With PBE, we obtain for Fe2TiGa in Fm-3m a formation energy of -0.36 eV/atom.
Calculations on CsNaBe2O3 in Amm2, No. 38 with r2SCAN+rVV10 yield a calculated band gap of 2.25 eV.
Calculations on BaPb3 in P6_3/mmc, No. 194 with r²SCAN yield a net magnetic moment of 0.00 μB/atom.
Calculations on NbCrH7 in C2/c, No. 15 with r²SCAN yield a spin polarisation of a current along its best direction of 0.0 %, a largest altermagnetic splitting of 0.00 eV, a mean altermagnetic splitting of 0.000 eV and a lead of the best altermagnetic order over the best other of -53.2 meV per magnetic atom.
In the lab, CdIn2S4 (Fd-3m) shows a density of 5 g/cm³. With PBE, we obtain for spinel CdIn2S4 a density of 4.67 g/cm³, an energy above competing phases of -23 meV/atom and a cohesive energy of 3.13 eV/atom.
With HSE06, we obtain for Rb2Nb2O5S in P4mm, No. 99 a calculated least direct gap of 2.46 eV.
Calculations on KCu3O4 in P4/mmm with r²SCAN yield a largest altermagnetic splitting of 0.33 eV and a mean altermagnetic splitting of 0.065 eV.
Calculations on Ca2Be3SiAs2 in P6_3/mmc, No. 194 with r²SCAN yield a net magnetic moment of 0.00 μB/atom.
Calculations on BaAuTeF in Cmme, No. 67 with r2SCAN+rVV10 yield a formation energy of -2.13 eV/atom.
With r²SCAN, we obtain for Ti2MoB6 in R-3m, No. 166 a net magnetic moment of 0.00 μB/atom.
Calculations on KLa2CuTe6 in C2/c, No. 15 with r2SCAN+rVV10 yield a volume of 33.7 Å³/atom.
Calculations on WSeBr3 in C2/m, No. 12 with HSE06 yield a calculated band gap of 1.54 eV.
With r2SCAN+rVV10, we obtain for PbSnSeS in P2_1/m, No. 11 a net magnetic moment of 0.00 μB/atom.
Calculations on Cs2ZrTe3 in Cmcm, No. 63 with PBE yield a net magnetic moment of 0.00 μB/atom.
With PBE, we obtain for ScCo3B2 in P6/mmm, No. 191 a density of 6.57 g/cm³, an energy above competing phases of -34 meV/atom, a cohesive energy of 5.83 eV/atom and a states at Fermi level of 0.49 per eV per atom.
Calculations on BaLuScO4 in C2/m, No. 12 with PBEsol yield a formation energy of -3.38 eV/atom.